crystal & symmetry & case & functional & remark & result \\
\hline
(100) orthorhombic Zr2ZnN surface & Cmcm & film thickness 8.1 Å & PBEsol & - & electronic DOS in a window of about ±0.2 eV centered on the Fermi energy 0.643 states/eV per atom \\
(010) orthorhombic Fe5PtPdNi3 surface & Amm2 & film thickness 3.6 Å & PBEsol & - & electronic DOS in a window of about ±0.2 eV centered on the Fermi energy 0.954 states/eV per atom; largest atomic spin magnetic moment 3.014 μB \\
(110) tetragonal TaV2Fe3 surface & P4/mmm & film thickness 9.9 Å & r2SCAN & - & electronic DOS in a window of about ±0.2 eV centered on the Fermi energy 0.689 states/eV per atom \\
InBiO2 & - & thin (10-10)-oriented layer, ≈9-Å-thick layer with the outermost Bi substituted by Au, indices in the ordered crystal's lattice basis & v2-sregTM & doubtful & electronic DOS in a window of about ±0.2 eV centered on the Fermi energy 0.159 states/eV per atom \\